Within r2SCAN+rVV10, an unsupported r-HfO2(111) film (R3, 5 cation layers) (indexed on a 5.1 × 5.1 × 5.1 Å cell, with 1 × (OH⁻ added on the positive face and H⁺ added on the negative face) per 44 Å² cell, faces named by its polarization as cut) (remark: not checked against measurements; the film left that phase as it relaxed, and what it became depends on the search; rough, as the bare film leaves this phase) is found to have an energy of reaction of the pristine film with H2O, per charge pair formed on its faces (negative if exothermic) of -2.546 eV.
Within PBEsol on HSE06 geometries, interstitial H (charge -1; 2.3 Å into the amorphous Al2O3 from the interface; nearest its centre are H at 0.0 Å, Al at 1.7 Å and Al at 1.7 Å) in a stack of orthorhombic Hf0.5Zr0.5O2(100) on amorphous Al2O3 (remark: atoms' shifts narrowly missed their lab check; one small model of the interface; the alloy is an ordered stand-in; includes a wider rearrangement of the stack; atoms move off their sites) is found to have an initial-state O 1s core-electron binding energy shift (ΔCEBE) induced by the defect on one atom lying 2.6 Å from its centre, the lower in value of 2 classes at that radius of -0.47 eV, an initial-state contribution to the defect-induced O 1s binding-energy shift ΔEB of an individual atom 2.6 Å from the defect center (algebraically higher of 2 distinct shifts at that distance) of -0.03 eV, a defect-induced initial-state O 1s core-level shift for one atom 2.7 Å from the defect center of -0.13 eV, a defect-induced initial-state O 1s core-level shift for one atom 2.9 Å from the defect center of -0.16 eV, an initial-state Al 2p core-electron binding energy shift (ΔCEBE) induced by the defect on one atom lying 3.0 Å from its centre, the lower in value of 2 classes at that radius of -0.67 eV and an initial-state contribution to the defect-induced Al 2p binding-energy shift ΔEB of an individual atom 3.0 Å from the defect center (algebraically higher of 2 distinct shifts at that distance) of -0.33 eV.
Within rev-vdW-DF2, AlF2 on Al-terminated γ-TiAl(110) (remark: this method missed its lab check) is found to have a formation energy w.r.t. Al(s) + HF(g) + H2(g) of -3.94 eV.
Within B2GP-PLYP-D3(BJ)//ωB97X-D3(BJ), gaseous NiOBr⁻ (triplet, anion of: bromooxonickel) (remark: the singlet is spin-contaminated, so the true gap is probably about twice this) is found to have an electronic energy of the singlet state with respect to the triplet state of 0.39 eV.
Within r2SCAN ΔSCF, an antimony–tin defect pair (Sb_Si–Sn_Si) in silicon (Si) (charge +1, atom: Sb with 3 Si at 2.54 Å and 1 Sn at 2.74 Å, part of the defect) (remark: such values missed their lab check, which had only other elements; one k-point can split like atoms by about 0.3 eV) is found to have a Sb 3d core-level binding energy shift relative to substitutional Sb on the Si site in charge state +1 of -0.15 eV, an initial-state Sb 3d binding-energy shift with respect to the Sb_Si defect with charge +1 of -0.13 eV and a final-state contribution to the Sb 3d core-level shift relative to Sb on the Si site in charge state +1 of -0.02 eV.
An O atom (in C3H9HfO3; bonded to C and Hf; accepting an H bond from O; one of 3 alike) of the adsorbed product of the step O-H* + Hf(OMe)4 → O-Hf(OMe)3* + MeOH on hydroxylated α-Al2O3(0001), with 15.3 bridging OH per nm² (coverage 0.73 per nm²) was studied in PBEsol ΔSCF on r2SCAN+rVV10 geometries (remark: not checked against measurements; the product may have lower forms), where its O 1s core-level shift with respect to O bound to C and Hf in gaseous hafnium tetramethoxide equals -1.78 eV.
N on As's site in zinc-blende GaAs in F-43m (charge 0, Td symmetry, local vibrational mode: the only one, 3-fold degenerate) was studied in HSE06 at r2SCAN's lattice, where its harmonic wavenumber for a supercell of 64 lattice sites with single-k-point sampling equals 460 1/cm.
ScAgGe in P-62m, hexagonal (r²SCAN geometry) was studied in PBEsol + Boltzmann transport with a constant mean free path (remark: the same calculation in r2SCAN missed its lab check; the mean Hall coefficient's sign depends on the scattering that is assumed; so anisotropic that a polycrystal's value can lie far from the mean), where its ordinary RH at 295 K (H ∥ a, low-field limit, negative if electron-like) equals -26.2 ×10⁻¹⁰ m³/C, its 295 K low-field ordinary Hall coefficient (B along c, electrons negative, holes positive) equals 60.1 ×10⁻¹⁰ m³/C and its orientation-averaged normal Hall coefficient at 295 K (low field, negative for n-type conduction) equals 2.55 ×10⁻¹⁰ m³/C.
Within r2SCAN+rVV10, the reaction [C5H9O2]* + HfCl4 → Cl* + [C5H9O2]HfCl3 at a full inhibitor layer of pivalic acid (bound by tBuCOOH + NH2* → C5H9O2* + NH3; 3.4 per nm²), less one molecule per cell, on amorphous Si3N4 with 4.3 NH2 and 4.3 NH per nm² (1.16 nm² cell) (remark: not checked against measurements; an unconfirmed saddle; its edge-sharing tetrahedra may be unusually reactive; one patch of a glass that a learned potential made; the slab has a lower form) is found to have a transition-state energy referenced to the reactants at infinite separation of 0.55 eV and an activation energy from the adsorbed state of 1.94 eV.
AlN constrained to the flat-layered hexagonal structure with In (16.7% of total cations) segregated to every second cation layer along [0001] (variable-cell relaxation to zero stress, Al40In8N48 supercell) was studied in HSE06 on r2SCAN+rVV10 geometries (remark: this method missed its lab check), where its calculated energy gap (counting any defect levels) equals 3.53 eV.
the gas-phase dissociative ionization e⁻ + InMe(OMe)2 → InMe(OMe)⁺ + OCH3 + 2 e⁻ was studied in r2SCAN-D4//ωB97X-D3(BJ) (remark: not checked against measurements), where its reaction threshold energy from thermochemistry at 0 K equals 9.47 eV.
A surface Ga atom (bonded to 4 O, and to N of the adsorbate; 1.1 Å below the adsorbate-free surface's top heavy atom) beside the adsorbed product of the step O-In(NMe2)2* + H2O → O-In(NMe2)(OH)* + HNMe2 (earlier: In(NMe2)3 monomer binds at O-H and loses NMe2 as HNMe2) on a-InGaZnO4 functionalized with OH at 6.9 groups/nm² (surface concentration Γ = 0.86 nm⁻²) was studied in r2SCAN on r2SCAN+rVV10 geometries (remark: one small patch, and a learned potential made the glass; the surface is metastable, as it has a lower form; the product may have lower forms), where its ground-state QTAIM charge of Ga equals 1.87 e and its Bader charge of Ga with the core hole (hole charge included) equals 2.24 e.
the loss of one F atom from adsorbed MoO2F2 to the Mo(111) surface, leaving MoO2F* and F* was studied in harmonic transition-state theory on RPBE//rev-vdW-DF2 (remark: no saddle, as the path falls straight to the products), where its lg(k_fwd/s⁻¹) at 200 °C equals 10.2, its lg(k_fwd/s⁻¹) at 300 °C equals 10.7, its lg(k_fwd/s⁻¹) at 400 °C equals 11.0, its lg(k_rev/s⁻¹) at 300 °C, site-normalised, unit coverages equals 5.1 and its log10 γ at 300 °C, γ = reaction probability per gas-surface collision equals 0.0.
Within B3LYP-D4/C-PCM with 12 explicit outer waters, [Cu(H3SiO4)(H2O)] in aqueous solution (linear, singlet, ligand bound by 1 O, protonated at O ×3; ligand, in any protonation state: silicate) is found to have an average Cu–O bond distance to the ligand of 1.861 Å, a mean Cu–O(aqua) distance of 1.907 Å, a number of H-bonds donated by the solute to the outer waters of 4 and a hydrogen-bond number NHB (donor: outer waters, acceptor: solute) of 5.
A hafnium-on-zirconium substitution in t-zirconia was studied in HSE06 (remark: the carriers may be the host's own; a charge may not be stable), where its maximum stable charge state equals 2 e.
Within r2SCAN+rVV10, the reaction O-H* + HfCp2Cl2 → O-Hf(C5H5)Cl2* + CpH (HfCp2Cl2 = dichlorobis(cyclopentadienyl)hafnium) at a full inhibitor layer of (dimethylamino)trimethylsilane (bound by SiMe3(NMe2) + H* → SiC3H9* + C2H7N; 2.8 per nm²) on amorphous SiO2 with 4.1 OH per 100 Å² of surface (A = 1.45 nm² per cell) (remark: a spectator ligand has slipped on or left its metal; one patch of a glass that a learned potential made; the slab has a lower form) is found to have a Bader charge on the reacting O atom in the transition state of -1.47 e, a Bader charge on the reacting H atom in the transition state of 0.34 e, a Bader charge on the reacting Hf atom in the transition state of 2.40 e and a Bader charge on the reacting C atom in the transition state of -0.29 e.